First-principles data

Crystal	Space group	System	Functional	Nearest-neighbour distance d_NN of Ti (neighbour: S), charge +4 [Å]	Nearest-neighbour distance d_NN of Ti (neighbour: S), charge +3 [Å]	Nearest-neighbour distance d_NN of Ti (neighbour: S), charge +2 [Å]	Nearest-neighbour distance d_NN of Ti (neighbour: S), charge 0 [Å]	Nearest-neighbour distance d_NN of Ti (neighbour: S), charge -1 [Å]	Nearest-neighbour distance d_NN of Ti (neighbour: S), charge -2 [Å]
ordered GeSe0.75S0.25	P-1	Ti at an interstitial site, alloy with an ordered atomic arrangement	r²SCAN+rVV10	2.33	2.33	2.36	2.41	2.27	2.50